First-principles data

According to r2SCAN+rVV10 with HSE06 band edges, cubic Dy₂O₃(110) on top of cubic Gd₂O₃(110) (remark: 4f levels left out) has an E_v(Dy₂O₃) - E_v(Gd₂O₃) of -0.05 eV and an E_c(Dy₂O₃) - E_c(Gd₂O₃) of 0.05 eV. According to r2SCAN with hybrid band edges, the amorphous Ta₂O₅/Ga₂AsSb interface (remark: a learned potential made the glass; this method failed its lab check) has an E_c(Ta₂O₅) - E_c(Ga₂AsSb) of 1.516 eV and an E_v(Ga₂AsSb) - E_v(Ta₂O₅) of 3.758 eV. At the r2SCAN+rVV10 level, Mo(110) on Ti-ended TiB2(0001) (aluminium diboride structure) shows a work of interfacial separation per unit area of 5.71 J m⁻², a work of adhesion (lesser of the work of separation and twice the metal surface energy) of 5.71 J m⁻², a Young–Dupré contact angle of 46 degrees and an equilibrium interface separation d_eq of 2.32 Å. According to r2SCAN with HSE06 band edges, Zr3Si2 on Cd2SeTe(001) (remark: this method failed its lab check) has an n-type barrier height of -0.03 eV and a p-type barrier height of 1.13 eV. According to r2SCAN+rVV10 with HSE06 band edges, pyrochlore Lu₂Sn₂O₇(110) on top of cubic ZrO₂(110) has an E_v(Lu₂Sn₂O₇) - E_v(ZrO₂) of -0.37 eV and an E_c(Lu₂Sn₂O₇) - E_c(ZrO₂) of -0.91 eV. According to r2SCAN with HSE06 band edges, ZrRuSi on InAlAs2(110) (remark: this method failed its lab check) has an n-type barrier height of 0.46 eV and a p-type barrier height of 0.90 eV. According to HSE06, Y substituting for Ti at the C49-TiSi₂(021)/Si(110) interface (1.19×10¹⁴ per cm²) (remark: the contact is strongly strained; an idealized interface; the same calculation in r2SCAN failed its lab check) has a difference in dopant formation energy, interface minus bulk C49-TiSi₂ of -1.81 eV. At the HSE06 with spin–orbit coupling level, the In₀.₀₆₂₅Al₀.₇₅Ga₀.₁₈₇₅N–AlN heterointerface, (0001) orientation, at the in-plane lattice constant of AlN (remark: this method failed a lab check: barrier for holes) shows an E_v(In₀.₀₆₂₅Al₀.₇₅Ga₀.₁₈₇₅N) - E_v(AlN) of 0.436 eV. According to r2SCAN+rVV10, the monolayer SnS/Ta₂Se interface has an unrelaxed work of separation W_sep of 0.348 J m⁻², an interfacial separation d_int of 3.232 Å, a work function Φ of the contact of 3.783 eV and an E_vac(with sheet) − E_vac(without sheet) of 0.104 eV. At the r2SCAN+rVV10 with HSE06 band edges level, TiN(001) on CaF2(110) (fluorite structure) shows an n-type barrier height of 2.50 eV. At the r2SCAN+rVV10 level, Ru(0001) on top of X1 oxyorthosilicate-type La₂SiO₅(−101) shows an equilibrium interface separation d_eq of 2.05 Å. According to r2SCAN+rVV10, a tetragonal HfH₂(101)/trigonal SiTe₂(10-10) junction has an interface separation energy of 1.19 J m⁻² and a shortest interatomic distance across the interface of 2.56 Å. According to r2SCAN+rVV10 with HSE06 band edges, orthorhombic Zr₃AlN(001)/tetragonal PbTiO₃(100) (remark: this method failed a lab check: a barrier's change between two metals on one substrate) has an n-type barrier height of 0.32 eV and a p-type barrier height of 2.53 eV. According to r2SCAN, the ErPt₃–β-Ga₂O₃(001) interface has an interface energy per unit area of 0.42 J m⁻². According to r2SCAN+rVV10 with HSE06 band edges, PtO2 on SnSe2 (remark: this method failed a lab check: barrier for holes) has an E_v(SnSe₂) - E_v(PtO₂) of 1.573 eV. At the r2SCAN+rVV10 level, a trigonal CaMg₂Sb₂(0001)/orthorhombic SrCaSn(100) junction shows an interface separation energy of 0.89 J m⁻², a shortest interatomic distance across the interface of 2.78 Å and an interfacial dipole energy of 0.71 eV.